Computed values

Calculations on a Ni dopant on a Mg site in cubic Mg2 O1 Sc6 (No. 225) (1-in-8 replacement) with r²SCAN yield a density of states within about 0.4 eV of the Fermi level of 1.014 states/eV per atom.
Calculations on a Li dopant on a Ga site (site 1 of 3) in tetragonal Ga4 Ir3 Pt1 Sr2 (No. 115) (1-in-16 replacement) with BEEF-vdW yield a density of states within about 0.4 eV of the Fermi level of 0.366 states/eV per atom.
Calculations on a Ru dopant on a Fe site in tetragonal Co1 Fe2 Ni4 (No. 139) (x_Ru = 25%) with PBEsol yield a density of states within about 0.4 eV of the Fermi level of 1.377 states/eV per atom, a spin polarisation near the Fermi level of -23.96 %, a net spin moment of the cell of 13.22 μB and a largest spin moment on one atom of 2.462 μB.
With LDA, we obtain for orthorhombic Ba1 Ga3 Ir2 (No. 63) a density of states within about 0.4 eV of the Fermi level of 0.426 states/eV per atom.
With LDA, we obtain for a Li dopant on a Pd site in orthorhombic Al2 Pd1 (No. 62) (1-in-8 replacement) a density of states within about 0.4 eV of the Fermi level of 0.254 states/eV per atom.
With r²SCAN, we obtain for tetragonal Ag1 Mg1 Zn2 (No. 119) a density of states within about 0.4 eV of the Fermi level of 0.233 states/eV per atom.
Calculations on Sr3Rh2Zn (R-3c) with PBEsol yield a density of states within about 0.4 eV of the Fermi level of 0.452 states/eV per atom.
With vdW-DF3-opt1, we obtain for a neutral La vacancy in LaNi2Si2 (P4/nmm) (30-atom cell) a density of states within about 0.4 eV of the Fermi level of 0.613 states/eV per atom.
With WC, we obtain for molybdenum a density of states within about 0.4 eV of the Fermi level of 0.695 states/eV per atom.
Calculations on Y5Pd2Ag (Fmmm) with r2SCAN+SOC yield a density of states within about 0.4 eV of the Fermi level of 1.013 states/eV per atom.
Calculations on BaGe6 (P21/m) with r²SCAN yield a density of states within about 0.4 eV of the Fermi level of 0.292 states/eV per atom.
Calculations on a neutral vacancy on the La sublattice (site 1 of 2) in monoclinic La3 Pt2 Si4 (No. 12) (27-atom simulation cell) with PBEsol yield a density of states within about 0.4 eV of the Fermi level of 0.599 states/eV per atom.